Calculated properties

compound  symmetry  system  method  remark  result
SrPtGa$_2$Si  I4mm  pressure: 5 GPa  HLE17  -  density of states within about 0.2 eV of the Fermi level 0.362 states/eV per atom
MnFe$_3$PtNi$_3$  Cm  shear strain of +1.2% between the [010] and [001] directions  HSE06  not the ground state  density of states within about 0.2 eV of the Fermi level 0.360 states/eV per atom; spin polarisation near the Fermi level -46.05 %; largest spin moment on one atom 3.870 μB
YbCoIn$_5$  P4/mmm  -  PBEsol+SOC  -  density of states within about 0.2 eV of the Fermi level 0.406 states/eV per atom
SrAu$_3$Al$_2$  P6/mmm  -  LDA  doubtful  density of states within about 0.2 eV of the Fermi level 0.370 states/eV per atom
GeSe  P63/mmc  at 2 GPa  rMS-RPBEl  -  density of states within about 0.2 eV of the Fermi level 0.154 states/eV per atom; mean Fermi velocity 6.790 10⁵ m/s
CdCu2ZnO4  Cmmm  -  GGA-PBEsol  -  density of states within about 0.2 eV of the Fermi level 0.430 states/eV per atom
Hf$_4$Ru$_3$Zn  P4/mmm  pressure: 2 GPa  r2SCAN+SOC  -  density of states within about 0.2 eV of the Fermi level 0.204 states/eV per atom
F  I4/mmm  -  HSE06  -  density of states within about 0.2 eV of the Fermi level 0.414 states/eV per atom; mean Fermi velocity 8.987 10⁵ m/s